cubic Sr₂LuFeO₆ (space group Fm-3m) by r2SCAN50 => maximum site-projected spin moment 3.541 μB
orthorhombic Ca₂MgCo₂ (space group Immm) by PET-OMat-S (machine-learned potential) => bulk modulus B0 51 GPa